First-principles data

- amorphous indium gallium zinc oxide with an atomic ratio of In:Ga:Zn = 5:1:6, Zn atom (bonded to 5 O at 1.94 to 2.25 Å), defect-free, melt-quenched sample 1: LAK on r2SCAN geometries (remark: such values missed their lab check; a learned potential made the glass) quadrupole coupling C_Q of ⁶⁷Zn 13.5 MHz
- amorphous InGaZnO₄ (a-InGaZnO₄), Zn atom (bonded to 5 O; 3.89 Å from the defect) at an O vacancy holding one H (charge -1; as H on metal; the missing O was bonded to 1 In, 1 Ga and 1 Zn; nearest metals Zn at 2.0 Å, In at 2.1 Å, Ga at 2.2 Å, Ga at 2.6 Å and Ga at 2.9 Å): LAK on r2SCAN geometries (remark: such values missed their lab check; a learned potential made the glass; it may ionize in a larger cell; metals trap two of the electrons, and in HSE06 such forms are almost never as stable as charge +1) quadrupole coupling C_Q of ⁶⁷Zn -27.8 MHz
- amorphous indium-zinc oxide (1:2 In:Zn), Zn atom (bonded to 4 O at 1.91 to 2.12 Å), defect-free, melt-quenched sample 2: r2SCAN (remark: such values missed their lab check; a learned potential made the glass) quadrupole coupling C_Q of ⁶⁷Zn 14.2 MHz, field-gradient asymmetry η 0.78
- amorphous indium-zinc oxide (1:3 In:Zn), Zn atom (bonded to 4 O at 1.93 to 2.05 Å), defect-free, melt-quenched sample 4: LAK on r2SCAN geometries (remark: such values missed their lab check; a learned potential made the glass) quadrupole coupling C_Q of ⁶⁷Zn -18.2 MHz
- amorphous Ga-Zn oxide (Ga:Zn = 1:2), Zn atom (bonded to 4 O and 1 H; to 4 O without the defect; 1.68 Å from the defect) at an O vacancy holding two H (charge 0; as two H on metals; the missing O was bonded to 2 Ga and 1 Zn; nearest metals Ga at 1.8 Å, Zn at 2.0 Å, Zn at 2.5 Å, Zn at 2.6 Å and Zn at 3.5 Å): HSE06 on r2SCAN geometries (remark: such values missed their lab check; a learned potential made the glass; includes a lasting rearrangement of the glass) quadrupole coupling C_Q of ⁶⁷Zn -10.9 MHz
- amorphous indium gallium zinc oxide with an atomic ratio of In:Ga:Zn = 1:1:2, Zn atom (bonded to 3 O and 2 H; to 4 O without the defect; 1.71 Å from the defect) at an O vacancy holding two H (charge 0; as two H on metals; the missing O was bonded to 1 In and 3 Zn; nearest metals Zn at 1.8 Å, In at 2.1 Å, Zn at 2.1 Å, Zn at 2.6 Å and Zn at 3.5 Å): LAK on r2SCAN geometries (remark: such values missed their lab check; a learned potential made the glass) quadrupole coupling C_Q of ⁶⁷Zn 38.3 MHz
- amorphous In-Zn oxide (In:Zn = 1:1), Zn atom (bonded to 4 O; 3.88 Å from the defect) at interstitial H (charge -1; as H on metal; nearest metals Zn at 1.7 Å, In at 1.8 Å, Zn at 2.5 Å, In at 2.8 Å and Zn at 3.3 Å): LAK on r2SCAN geometries (remark: such values missed their lab check; a learned potential made the glass; usually not the lowest form at this charge) quadrupole coupling C_Q of ⁶⁷Zn -25.1 MHz
- amorphous In-Ga-Zn oxide (In:Ga:Zn = 4:2:3), Zn atom (bonded to 5 O; 3.03 Å from the defect) at interstitial H (charge -1; as H on metal; nearest metals In at 2.0 Å, In at 2.0 Å, In at 2.3 Å, Zn at 3.0 Å and Zn at 3.0 Å): LAK on r2SCAN geometries (remark: such values missed their lab check; a learned potential made the glass; usually not the lowest form at this charge; includes a lasting rearrangement of the glass; the sign means little, as η is near 1) quadrupole coupling C_Q of ⁶⁷Zn -12.3 MHz
- amorphous In-Zn oxide (In:Zn = 1:5), Zn atom (bonded to 3 O and 1 H; to 4 O without the defect; 1.81 Å from the defect) at an O vacancy holding one H (charge +1; as H on metal; the missing O was bonded to 4 Zn; nearest metals Zn at 2.0 Å, Zn at 2.1 Å, Zn at 2.2 Å, Zn at 2.6 Å and Zn at 3.6 Å): LAK on r2SCAN geometries (remark: such values missed their lab check; a learned potential made the glass; includes a lasting rearrangement of the glass) quadrupole coupling C_Q of ⁶⁷Zn -25.8 MHz
- amorphous indium gallium zinc oxide with an atomic ratio of In:Ga:Zn = 1:3:6, Zn atom (bonded to 4 O; to 5 O without the defect; 2.18 Å from the defect) at an O vacancy (charge +2; the missing O was bonded to 4 Zn; nearest metals Zn at 2.2 Å, Zn at 2.3 Å, Zn at 2.5 Å, Zn at 2.6 Å and Zn at 2.7 Å): r2SCAN (remark: such values missed their lab check; a learned potential made the glass) quadrupole coupling C_Q of ⁶⁷Zn 32.9 MHz, field-gradient asymmetry η 0.69
- amorphous indium gallium zinc oxide with an atomic ratio of In:Ga:Zn = 1:2:1, Zn atom (bonded to 5 O at 1.94 to 2.44 Å), defect-free, melt-quenched sample 1: LAK on r2SCAN geometries (remark: such values missed their lab check; a learned potential made the glass) quadrupole coupling C_Q of ⁶⁷Zn 20.2 MHz
- amorphous In-Ga-Zn oxide (In:Ga:Zn = 4:1:1), Zn atom (bonded to 5 O; 3.77 Å from the defect) at an O vacancy holding one H (charge -1; as H on metal; the missing O was bonded to 3 In and 1 Zn; nearest metals Ga at 1.7 Å, In at 1.7 Å, In at 2.5 Å, In at 2.9 Å and Zn at 3.2 Å): HSE06 on r2SCAN geometries (remark: such values missed their lab check; a learned potential made the glass; metals trap two of the electrons, and in HSE06 such forms are almost never as stable as charge +1) quadrupole coupling C_Q of ⁶⁷Zn 14.9 MHz
- amorphous gallium-zinc oxide (1:5 Ga:Zn), Zn atom (with a share of the trapped electrons; neighbours O at 1.99, 2.00 and 2.12 Å; nearest metal Zn at 2.46 Å; 1.77 Å from the defect) at an O vacancy holding one H (charge -1; as H on metal; the missing O was bonded to 4 Zn; nearest metals Zn at 1.4 Å, Zn at 1.6 Å, Zn at 1.8 Å, Zn at 2.2 Å and Zn at 3.6 Å): r2SCAN (remark: such values missed their lab check; a learned potential made the glass; metals trap two of the electrons, and in HSE06 such forms are almost never as stable as charge +1) quadrupole coupling C_Q of ⁶⁷Zn 17.9 MHz, field-gradient asymmetry η 0.42
- amorphous indium gallium zinc oxide with an atomic ratio of In:Ga:Zn = 3:1:2, Zn atom (bonded to 4 O at 1.92 to 2.02 Å), defect-free, melt-quenched sample 1: r2SCAN (remark: such values missed their lab check; a learned potential made the glass; the sign means little, as η is near 1) quadrupole coupling C_Q of ⁶⁷Zn -11.1 MHz, field-gradient asymmetry η 0.90
- amorphous indium gallium zinc oxide with an atomic ratio of In:Ga:Zn = 2:1:1, Zn atom (bonded to 3 O; 3.93 Å from the defect) at interstitial H (charge +1; as a hydroxyl; nearest metals Zn at 2.4 Å, Ga at 2.5 Å, In at 2.6 Å, In at 2.7 Å and In at 2.7 Å): LAK on r2SCAN geometries (remark: such values missed their lab check; a learned potential made the glass) quadrupole coupling C_Q of ⁶⁷Zn 55.9 MHz
- amorphous indium gallium zinc oxide with an atomic ratio of In:Ga:Zn = 1:3:2, Zn atom (bonded to 4 O; to 5 O without the defect; 2.53 Å from the defect) at an O vacancy (charge +2; the missing O was bonded to 2 In, 1 Ga and 1 Zn; nearest metals Ga at 2.1 Å, In at 2.3 Å, Zn at 2.5 Å, In at 2.7 Å and Ga at 3.6 Å): r2SCAN (remark: such values missed their lab check; a learned potential made the glass; includes a lasting rearrangement of the glass) quadrupole coupling C_Q of ⁶⁷Zn 30.7 MHz, field-gradient asymmetry η 0.02
- amorphous Ga-Zn oxide (Ga:Zn = 1:1), Zn atom (bonded to 5 O; 3.99 Å from the defect) at an O vacancy holding one H (charge -1; as H on metal; the missing O was bonded to 2 Ga and 2 Zn; nearest metals Ga at 1.3 Å, Zn at 1.8 Å, Zn at 2.1 Å, Zn at 3.2 Å and Zn at 3.4 Å): HSE06 on r2SCAN geometries (remark: such values missed their lab check; a learned potential made the glass; metals trap two of the electrons, and in HSE06 such forms are almost never as stable as charge +1) quadrupole coupling C_Q of ⁶⁷Zn 15.6 MHz
- amorphous indium gallium zinc oxide with an atomic ratio of In:Ga:Zn = 2:1:3, Zn atom (bonded to 3 O at 1.87 to 1.93 Å), defect-free, melt-quenched sample 1: HSE06 on r2SCAN geometries (remark: such values missed their lab check; a learned potential made the glass) quadrupole coupling C_Q of ⁶⁷Zn 54.4 MHz